Task: estimate the optB86b-vdW result for cubic Li3Ir (space group #225).
Answer: formation enthalpy 0.06 eV/atom

Q: What does r2SCAN+D4 give for IrTe (space group R-3m)?
A: The formation enthalpy is 0.09 eV/atom.

Task: estimate the r2SCAN meta-GGA result for monoclinic Sc6C2O2N (space group #12).
Answer: formation enthalpy -1.97 eV/atom

Task: estimate the HSE06 hybrid DFT result for monoclinic SrCd3O4 (space group #13).
Answer: formation enthalpy -1.47 eV/atom

Task: estimate the GGA-PBEsol result for hexagonal BaZn(BO3)F (space group #174).
Answer: formation enthalpy -2.62 eV/atom

Task: estimate the r2SCAN+U result for monoclinic Mo2O4(P2O7) (space group #7).
Answer: formation enthalpy -2.11 eV/atom

Task: estimate the r2SCAN meta-GGA result for hexagonal Ni3Sn.
Answer: formation enthalpy -0.13 eV/atom
Experimentally, it has a formation enthalpy of -24.6 kcal/mol (MgCd3 type, 298 K).

Q: What does r2SCAN meta-GGA give for SrNiH3 (space group Pm-3m)?
A: The formation enthalpy is -0.46 eV/atom.

Q: What does HSE06 hybrid DFT give for rhombohedral BeBPS (space group #160)?
A: The formation enthalpy is -0.68 eV/atom.

Q: What does HSEsol give for CsCuZnTiS4 (space group Pc)?
A: The formation enthalpy is -1.18 eV/atom.

Task: estimate the r2SCAN meta-GGA result for monoclinic LaAsO (space group #11).
Answer: formation enthalpy -2.53 eV/atom

Task: estimate the r2SCAN meta-GGA result for cubic TiPtPb (space group #216).
Answer: formation enthalpy -0.62 eV/atom

Q: What does r2SCANh give for monoclinic CsLu2TaO6 (space group #12)?
A: The formation enthalpy is -3.28 eV/atom.

Q: What does r2SCANh give for rhombohedral Cu4TiTeSe3 (space group #160)?
A: The formation enthalpy is -0.57 eV/atom.

Q: What does r2SCAN+rVV10 give for monoclinic Ba2AuP (space group #11)?
A: The formation enthalpy is -1.04 eV/atom.

Task: estimate the r2SCAN+U result for monoclinic CsNaV2Si4O12 (space group #12).
Answer: formation enthalpy -2.83 eV/atom

Task: estimate the r2SCAN+rVV10 result for hexagonal Ru2TiGe (space group #194).
Answer: formation enthalpy -0.33 eV/atom

Q: What does r2SCAN+U give for orthorhombic CsNiO2 (space group #64)?
A: The formation enthalpy is -1.19 eV/atom.

Task: estimate the r2SCAN+rVV10 result for Rb8HfS4 (space group F-43m).
Answer: formation enthalpy -0.97 eV/atom

Task: estimate the r2SCAN meta-GGA result for trigonal CaAlON (space group #156).
Answer: formation enthalpy -2.27 eV/atom

Q: What does r2SCAN meta-GGA give for AlSb?
A: The formation enthalpy is -0.27 eV/atom.
In the lab, it shows a formation enthalpy of -50.2 kJ/mol.

Q: What does r2SCAN+rVV10 give for rhombohedral SrPb(BO3)2 (space group #148)?
A: The formation enthalpy is -2.38 eV/atom.

Task: estimate the r2SCAN meta-GGA result for cubic Lu2Y2C3 (space group #199).
Answer: formation enthalpy -0.43 eV/atom

Q: What does r2SCAN+rVV10 give for orthorhombic Ba6SrBi3F8 (space group #55)?
A: The formation enthalpy is -3.19 eV/atom.